{"compound": "PtSi on BeTe(001)", "method": "r2SCAN", "areal energy density of the interface [J/m²]": 0.995}
{"compound": "δ-NbN (100) contact on tetragonal HfO2 (001)", "method": "r2SCAN+rVV10 with HSE06 band edges", "remark": "this method failed a lab check: a barrier's change between two metals on one substrate", "n-SBH [eV]": 1.53, "p-SBH [eV]": 4.78}
{"compound": "film of hexagonal Nb2AlC (0001) on orthorhombic MoO3 (100)", "method": "r2SCAN+rVV10", "remark": "this method failed a lab check: work of separation", "ideal work of separation [J/m²]": 3.63}
{"compound": "SiO2 (111) (α-cristobalite structure)–Ru (0001) interface", "method": "r2SCAN+rVV10 with HSE06 band edges", "n-SBH [eV]": 4.62}
{"compound": "film of orthorhombic IrSi (011) on tetragonal ZnF2 (101)", "method": "r2SCAN+rVV10", "minimum interfacial distance [Å]": 1.64, "interface dipole potential [eV]": 0.422}
{"compound": "Ti3SnO8", "space_group": "P2", "method": "r2SCAN", "work of adhesion W_ad on Ag(001) (r2SCAN) [J/m²]": 0.78, "wetting ratio with the silver (001) surface calculated using the r²SCAN meta-GGA": 0.39}
{"compound": "P-3m1 MgBe2N2(0001) on I-42d CuInSe2(103)", "method": "r2SCAN+rVV10", "ideal work of separation [J/m²]": 0.481, "minimum interfacial distance [Å]": 1.97, "interface dipole potential [eV]": -0.600}
{"compound": "Tb/SiGe (100)", "method": "r2SCAN with HSE06 band edges", "remark": "4f levels left out", "n-SBH [eV]": 0.364, "p-SBH [eV]": 0.671}
{"compound": "film of tetragonal NbAs (103) on rhombohedral LaAlO3 (11-20)", "method": "r2SCAN+rVV10", "minimum interfacial distance [Å]": 2.04, "interface dipole potential [eV]": 0.942}
{"compound": "film of fcc Au (100) on L-Mg2NF (001)", "method": "r2SCAN+rVV10", "minimum interfacial distance [Å]": 2.39, "interface dipole potential [eV]": 1.76}
{"compound": "La2SnSe", "space_group": "R-3m", "system": "partner: Ag(001)", "method": "r2SCAN", "work of adhesion W_ad on Ag(001) (r2SCAN) [J/m²]": 1.09, "wetting ratio with the silver (001) surface calculated using the r²SCAN meta-GGA": 0.55, "r2SCAN interface energy with Ag(001) [J/m²]": 0.48}
{"compound": "tetragonal RbAlF4 (001)/4H SiC (11-20) heterointerface", "method": "r2SCAN+rVV10 with HSE06 band edges", "valence band offset (RbAlF4 relative to SiC) [eV]": -1.68, "conduction band offset (RbAlF4 relative to SiC) [eV]": 4.84}